Within r2SCAN+rVV10, Cs2LiAlAs2 (cesium lithium aluminum arsenide) in Ibam is found to have an a-axis electron effective mass of 0.49 m_e, an electron mass parallel to the c-axis of 0.51 m_e and a m_e*[010] of 3.0 m_e.

Within r2SCAN+rVV10, Rb3Tl4Cl8 (rubidium thallium chloride) in C2/m is found to have a conduction-band effective mass normal to that direction of 13 m_e.

Within r2SCAN+rVV10, BaYAuSe3 (barium yttrium gold selenide) in Cmcm is found to have an a-axis electron effective mass of 0.45 m_e, an electron mass parallel to the c-axis of 1.4 m_e and a m_e*[010] of 1.9 m_e.

K2YPuO4 (potassium yttrium plutonium oxide) in P2/m was studied in r2SCAN meta-GGA, where its m_e*[010] equals 8.6 m_e and its a-axis electron effective mass equals 12 m_e.

Ca4H6O in P42/nmc was studied in r2SCAN meta-GGA, where its ab-plane effective electron mass equals 1.8 m_e and its electron mass parallel to the c-axis equals 1.2 m_e.

Within r2SCAN meta-GGA, NaAsP2O8 in C2/m is found to have a m_e*[010] of 0.60 m_e and an a-axis electron effective mass of 1.9 m_e.

Within r2SCAN+rVV10, Ag(NH3)Br in P21/m is found to have an effective mass of electrons at an angle of 4° to [10−1] of 0.26 m_e, an effective mass of electrons at an angle of 23° to [101] of 0.46 m_e and a m_e*[010] of 0.66 m_e.

Within r2SCAN+U, Ba2CoRuO6 (barium cobalt ruthenium oxide) in Cm is found to have an a-axis electron effective mass of 1.4 m_e and a m_e*[010] of 2.5 m_e.

LiZnF3 (lithium zinc fluoride) in R3c was studied in r2SCAN meta-GGA, where its ab-plane effective electron mass equals 0.57 m_e and its electron mass parallel to the c-axis equals 0.54 m_e.

RaPr2PdO5 (radium praseodymium palladium oxide) in P4/mbm was studied in r2SCAN meta-GGA, where its ab-plane effective electron mass equals 3.5 m_e and its electron mass parallel to the c-axis equals 3.0 m_e.

Within r2SCAN+rVV10, CsCrGeTe3 in P21/m is found to have a m_e*[010] of 0.62 m_e, an electron m* at 18° relative to the a–b plane normal of 0.74 m_e and an electron m* at 18° relative to the a axis of 2.7 m_e.

Within r2SCAN meta-GGA, K2TiO2Se in C2/c is found to have an electron mass parallel to the c-axis of 1.1 m_e, a m_e*[010] of 2.1 m_e and an a-axis electron effective mass of 8.4 m_e.